Simulation summary

Compound, Symmetry, System, Theory, Formation enthalpy [eV]
tetragonal SrN2, I4/mmm, "neutral nitrogen-site vacancy, under nitrogen-rich conditions", DFT-r2SCAN, 1.05
orthorhombic InBF4, Pnma, "neutral fluorine-site vacancy, F-rich chemical potential, lattice site 4c, frac. coords. [0.19, 0.25, 0.56]", DFT-r2SCAN, 6.10
cubic Zn3Ti3N, Fd-3m, "neutral nitrogen-site vacancy, under nitrogen-rich conditions", DFT-r2SCAN, 4.77
PbSb2O6-type CaSb2O6, P-31m, "neutral O vacancy, O-rich", DFT-r2SCAN, 4.03
hexagonal CuScSi, P-62m, "neutral silicon-site vacancy, Wyckoff 1a, (x, y, z) = (0, 0, 0), Si-rich chemical potentials", DFT-r2SCAN, 2.53
rhombohedral ordered ZnSe0.5S0.5, R3m, "neutral zinc-site vacancy, Wyckoff 3a, (x, y, z) = (0, 0, 0), Zn-rich chemical potentials", DFT-r2SCAN, 3.79
monoclinic IrNiSr2O6, P21/c, "neutral nickel-site vacancy, under nickel-rich conditions", r2SCAN+U, 3.87
orthorhombic Rh3La2Si5, Ibam, "neutral silicon-site vacancy, 4b position, fractional coordinates (0.5, 0, 0.25), silicon-rich conditions", DFT-r2SCAN, 1.87
orthorhombic CuZrSi, Pnma, "neutral zirconium-site vacancy, under zirconium-rich conditions", DFT-r2SCAN, 3.72
monoclinic LaP5O14, P21/c, "neutral phosphorus-site vacancy, Wyckoff position 4e at (0.49, 0.0, 0.82), P-rich limit", DFT-r2SCAN, 10.20
delafossite CuYO2, R-3m, "neutral oxygen-site vacancy, under oxygen-rich conditions", DFT-r2SCAN, 5.58
triclinic V2CuAg2BaO8, P-1, "neutral silver-site vacancy, Wyckoff 2i, x = 0.29, y = 0.59, z = 0.09, silver-rich growth", DFT-r2SCAN, 0.88